CHCHCHCHC* → CHCHCH* + CHC* reaction on silicon-terminated PtSi(011) (axes b < a < c) by rev-vdW-DF2 (remark: not checked against measurements; the surface itself rearranges) → Δ_rE for separately adsorbed species 0.41 eV